We ran r2SCAN+rVV10 on Se-substituted polar orthorhombic ZrO2 (Pca2_1) with Se on 1.56% of the anion sites (shift-across path via Pbcm (O crosses the cation planes), homogeneous reversal, Zr32O63Se cell, zero stress) and found that its volume per cation at the transition state is 33.58 Å3 and its calculated bandgap energy (at the transition state) is 3.30 eV. We ran r2SCAN+rVV10 on Ba,Mo:HfO2, orthorhombic Pbcn, 6.25% Ba + 6.25% Mo on cation sites (no applied stress, one SQS realization with cell contents Hf28Ba2Mo2O64) and found that its volume per cation is 36.47 Å3. When wz-ZnO with a cation-site Cd concentration of 8.33% ((0001) film, -1% biaxial strain, one Zn44Cd4O48 SQS, lowest-barrier unconstrained switching path found, 48 f.u.) is calculated with r2SCAN+rVV10, the volume per cation at the transition state is 24.35 Å3, the c/a ratio at the transition state is 1.678 and the calculated bandgap energy (at the transition state) is 0.99 eV. We ran r2SCAN+rVV10 on polar orthorhombic (Pca21) HfO2 with Eu on 18.8% of the cation sites and compensating vacancies on 4.69% of the O sites (stress-free, one quasi-random Hf26Eu6O61 cell) (remark: the polar phase is strongly distorted; a more distorted form of the stress-free polar phase is lower) and found that its volume per cation is 34.58 Å3 and its mean displacement of the anions along the polar axis from the cubic fluorite positions is 0.186 Å. We ran r2SCAN+rVV10 on the polar Pca2₁ phase of HfO2 doped with N on 3.12% of anion sites and compensated by vacancies on 1.56% of O sites ((111) film at +2% biaxial strain, Hf32O61N2 cell, lowest unconstrained path found for polarization reversal in 32 formula units) and found that its volume per cation at the transition state is 33.80 Å3 and its calculated bandgap energy (at the transition state) is 4.19 eV. When ZrO2, polar orthorhombic Pca21 structure, O sublattice 3.12% vacant with no charge compensation ((001) film strained -2% biaxially, Zr32O62 model cell, O migrating across the cation planes during uniform switching via Pbcm) is calculated with r2SCAN+rVV10, the volume per cation at the transition state is 32.32 Å3 and the calculated bandgap energy (at the transition state) is 1.89 eV. We ran r2SCAN+rVV10 on vacancy-compensated La-doped Pca2₁ ZrO2, La on 6.25% of cation sites and vacancies on 1.56% of O sites (Zr30La2O63 SQS (one configuration), (001) film strained biaxially by +2%, collective polarization reversal, anions crossing the cation planes, Pbcm-mediated) and found that its volume per cation at the transition state is 34.52 Å3 and its calculated bandgap energy (at the transition state) is 3.52 eV. We ran r2SCAN+rVV10 on titanium-doped HfO2, orthorhombic, space group Pbcn (No. 60), 12.5% cation-site doping (in-plane lattice fixed to the polar phase's (111) plane at +2% biaxial strain, most stable orientation of this phase, one Hf28Ti4O64 special quasirandom structure) and found that its volume per cation is 34.96 Å3 and its average biaxial film stress σf (compressive negative) is 1.3 GPa.